Simulation summary

At the dielectric-dependent r²SCAN hybrid on r²SCAN geometries level, the extrinsic Frank partial in AlAs (space group F-43m) (partial with b = 1/3⟨111⟩ bounding a (111) stacking fault, ξ ∥ ⟨110⟩, lowest-energy core of those found, dipole supercell with cores 19 Å apart) (remark: the same calculation in HSE06 missed its lab check; the cell has little or no gap, so it may not be converged) shows an E_HOMO − E_VBM(bulk) over both dislocation cores, with bulk E_g = 2.35 eV of 1.05 eV and a lowest unoccupied level relative to the bulk VBM (over both cores, bulk band gap 2.35 eV) of 1.58 eV.
According to HSE06 on r²SCAN geometries, the extrinsic Frank partial in Ge (space group Fd-3m) (Burgers vector 1/3⟨111⟩, line along ⟨110⟩, fault plane (111), core structure: 5/7 ring, with every atom fourfold, dipole array with cores 20 Å apart) (remark: this method missed its lab check; the cell has little or no gap, so it may not be converged) has a highest occupied level relative to the bulk VBM (bulk band gap 0.77 eV) of 0.10 eV and a lowest empty electronic level referenced to the bulk E_v (E_g,bulk = 0.77 eV) of 0.32 eV.